DFT results

- HfTiO4 (space group Pmn21), +1.5% biaxial strain in the (001) plane: PBEsol maximum distance from Ti to its first-shell neighbors 2.016 Å, lattice strain perpendicular to the (001) planes -2.379 %
- ZrRuC (space group #189), biaxially strained by +2.4% in the (11-20) plane: PBE lattice strain perpendicular to the (11-20) planes -1.738 %
- rutile NbO2: PBEsol calculated band gap 0.00 eV; vs experiment: NbO2 (I41/a): band gap 0.88 eV
- ordered WS1.5Te0.5 (space group #164), P3m1 site ordering, fraction of unlike pairs = 5%: HSE06 (remark: doubtful: it includes the strain energy of another functional's geometry) energy difference ΔE with respect to the P3m1 arrangement having 20% dissimilar-atom pairs 2.504 meV atom⁻¹
- W2MoO9 (space group #65), -1% [100] uniaxial strain: PET-OMat-S (machine-learned potential) strain energy per atom 1.649 meV atom⁻¹, longitudinal stress in uniaxial tension (+) or compression (−) -3.433 GPa
- cubic spinel Ge3N4: PBE0@PBE calculated direct band gap 4.112 eV
- Hf3Ge2 (space group #127): PBE formation energy per atom -0.69 eV per atom
- ordered CdSn0.5Ge0.5O3 (space group #146): PBE conduction-band effective mass 0.16 mₑ
- ordered W0.5Mo0.5SSe (space group #187), biaxially strained by +3% in the (0001) plane: PET-OMat-S+D3(BJ) (machine-learned potential) volume 19.5 A^3/atom
- MnCoNi2 (space group Pmmm), -0.8% biaxial strain in the (001) plane: SevenNet-0 (machine-learned potential) (remark: not the ground state) strain energy per atom 1.072 meV atom⁻¹, direction-averaged in-plane stress σ_ip (positive for tension) -1.922 GPa
- ZrPtSi2 (space group #51): PET-OMat-S (machine-learned potential) bulk modulus B_0 130 GPa
- RuFe3Si4 (space group R3): PBEsol a-axis length 6.337 Å, c 7.786 Å, density 7.008 g/cm³, mean distance to the closest neighbouring atom 2.282 Å, smallest first-neighbour distance of silicon 2.271 Å, maximum distance from Si to its first-shell neighbors 2.868 Å